First-principles data

When the first intermediate in the aqueous cleavage of the Si-Si bond of SiH2F-SiH3 (a cluster model of silicon) by water (helped by NH3) (3 further explicit waters, etchant at 1 mol/L, associative path; at this point: adduct) is calculated with ωB97M-V/SMD//B3LYP-D4, the bond order (Wiberg) of the Si–Si linkage to the departing fragment is 0.94, the q<sub>IAO</sub>(central Si) is 0.92 e, the leaving Si atom charge (IAO) is 0.28 e and the Wiberg bond index (WBI) for the new Si-O bond is 0.51.

When the second transition state in the aqueous oxidation of the Si-Si bond of SiH2(OH)-SiH3 (a cluster model of silicon) by H2O2 with HCl (3 further explicit waters, etchant at 1 mol/L, its parts already together, multistep oxidation; at this point: H transfer) is calculated with ωB97M-V/SMD//B3LYP-D4, the bond order (Wiberg) of the Si–Si linkage to the departing fragment is 0.97, the q<sub>IAO</sub>(central Si) is 0.80 e and the leaving Si atom charge (IAO) is 0.33 e.

When the first transition state in the aqueous oxidation of the Si-Si bond of SiH2(OH)-SiH3 (a cluster model of silicon) by H2O2 with HCl (3 further explicit waters, etchant at 1 mol/L, its parts already together, multistep oxidation; at this point: Si-O forms and H transfer) is calculated with ωB97M-V/SMD//B3LYP-D4, the bond order (Wiberg) of the Si–Si linkage to the departing fragment is 0.98, the q<sub>IAO</sub>(central Si) is 0.81 e, the leaving Si atom charge (IAO) is 0.35 e and the Wiberg index for the partially formed Si-O bond is 0.11.

When the earliest first-order saddle point in the aqueous OH⁻ cleavage of the Si-Si linkage of Si(OH)<sub>3</sub>-SiH<sub>2</sub>SiH<sub>3</sub>, a cluster representing silicon (3 further explicit waters, etchant at 1 mol/L, associative path; at this point: Si-O forms) is calculated with ωB97M-V/SMD//B3LYP-D4, the bond order (Wiberg) of the Si–Si linkage to the departing fragment is 0.88, the q<sub>IAO</sub>(central Si) is 1.53 e, the leaving Si atom charge (IAO) is 0.12 e and the Wiberg index for the partially formed Si-O bond is 0.18.